* In₂Sc₂P₃F₃ (C2), +3% strain along [010], no Poisson relaxation: DFT-PBEsol electron effective mass 0.24 mₑ
* Zn₅MgTe₆ (P3m1): DFT-r2SCAN electron effective mass 0.13 mₑ
* Cd3Mg2Te5 (R3m), +2.4% biaxial strain in the (0001) plane: DFT-PBEsol electron effective mass 0.09 mₑ
* Ti₃SrO₇ (P2₁/m), +2% strain along [100], no Poisson relaxation: DFT-r2SCAN electron effective mass 1.68 mₑ
* 8H-SiC, (11-20) plane strained biaxially by -2.4%, remaining dimensions unchanged: TASK electron effective mass 0.35 mₑ; vs experiment: unstrained SiC (α, P63mc): electron mass = 0.6 m_e (averaged effective mass)
* LaBi2O4Cl (P4/mmm): HISS electron effective mass 0.30 mₑ
* Si₂CN₄ (Aea2), biaxially strained by -4.5% in the (010) plane: GLLB-SC electron effective mass 0.92 mₑ
* Ga₂Li₂SiS₆ (Cc): r²SCAN+SOC electron effective mass 0.47 mₑ
* WTiO₅ (C2/c): DFT (LDA) electron effective mass 0.64 mₑ
* TiBi₂SrO₆ (R3), external pressure of 12 GPa: DFT-r2SCAN (remark: doubtful) electron effective mass 0.94 mₑ
* C4H12Si (Pnma), at 6 GPa: r²SCAN+D3(BJ) electron effective mass 0.61 mₑ
* RbNaAg2Te2 (P-3m1): TASK electron effective mass 0.18 mₑ
* CuAg₃S₂ (I4₁/a), biaxially strained by -0.8% in the (001) plane: mTASK (remark: doubtful: the result may have an error that comes from the set-up or the analysis) electron effective mass 0.56 mₑ
* ZnBeSiGeAs₄ (P1): AK13 (remark: doubtful) electron effective mass 0.24 mₑ
* rhombohedral perovskite GaLaO₃, +1.8% shear deformation between [0001] and [1-100]: WC electron effective mass 0.51 mₑ
* C32H22Br2O2 (P-1), at 2 GPa: vdW-DF-cx (remark: doubtful) electron effective mass 4.42 mₑ
* BaMgLa2O5 (Immm): DFT-PBEsol electron effective mass 0.80 mₑ
* C16H8F4I2N2O2 (P-1): HSE03+SOC electron effective mass 1.67 mₑ
* Ag₃SO₄F (P-43m), (001) plane strained biaxially by -3.6%, remaining dimensions unchanged: DFT-HSE06 electron effective mass 0.45 mₑ
* palmierite-type V₂Sr₃O₈, biaxially strained by +1.5% in the (0001) plane: DFT (LDA) electron effective mass 1.79 mₑ
* Cd8SSe7 (P3m1): DFT-PBEsol electron effective mass 0.06 mₑ
* Zn₆CdS₇ (R3m): DFT-r2SCAN electron effective mass 0.20 mₑ
* hexagonal Ga₂S₃: DFT-PBEsol electron effective mass 0.22 mₑ
* AuCu₃S₂ (R32): DFT-r2SCAN electron effective mass 0.60 mₑ
* C4H8N2O2Se (P-1), +1% biaxial strain in the (010) plane: rVV10 (remark: doubtful) electron effective mass 3.29 mₑ
* Ba4SrTe5 (R-3m): DFT-r2SCAN electron effective mass 0.38 mₑ
* Sc₄SSeTe₄ (Cm): r²SCAN+rVV10 (remark: doubtful) electron effective mass 0.59 mₑ
* PbB₂Te₄ (I422): DFT-r2SCAN (remark: doubtful) electron effective mass 0.39 mₑ
* ZnO: SCAN+rVV10 electron effective mass 0.18 mₑ; vs experiment: electron mass = 0.24 m_e (298 K)
* Sc₂AgCuS₃Te (Cm), lattice parameters set to CuAgAl₂S₃Te values: MS2 electron effective mass 0.68 mₑ
* NiMg₂O₄ (Imma): DFT-r2SCAN electron effective mass 0.96 mₑ
* AlGa₂B₂As₅ (Cm), (010) plane strained biaxially by +1%, remaining dimensions unchanged: AK13 electron effective mass 0.27 mₑ